Simulation summary

compound, space group, theory, calculated band gap E_g [eV]
NaKSeF6, P2_1/m, hybrid DFT (HSE06), 5.82
Al2AsP, I-42d, HSE06 with spin-orbit coupling, 2.09